TmRuP (P-62m) by r²SCAN => G 96 GPa, Young modulus 241 GPa
ZrCoSi3 (Cmmm) by r²SCAN => G 102 GPa, Young modulus 252 GPa
LuRh3B (Pm-3m) by r²SCAN => G 100 GPa, Young modulus 259 GPa
VNi15Al4 (P4/m) by r²SCAN => G 105 GPa, Young modulus 270 GPa
Au2(SeO3)2(SeO4) (Cmc2_1) by r2SCAN+rVV10 => G 21 GPa, Young modulus 53 GPa
MnRh (Pm-3m) by r²SCAN => G 64 GPa, Young modulus 172 GPa
K2Sr(CO3)2 (R-3m) by r2SCAN+rVV10 => G 21 GPa, Young modulus 55 GPa
pyrochlore Gd2Hf2O7 by r2SCAN+rVV10 => G 103 GPa, Young modulus 260 GPa
ordered HfAs0.5P0.5 (P6_3/mmc) by r²SCAN => G 77 GPa, Young modulus 195 GPa
Ce2MgNi2 (P4/mbm) by r2SCAN+rVV10 => G 28 GPa, Young modulus 75 GPa
Ba2Cd2(PO4)2(SeO3) (P2_1/c) by r²SCAN => G 17 GPa, Young modulus 46 GPa
Li5YS4 (Immm) by r²SCAN => G 27 GPa, Young modulus 68 GPa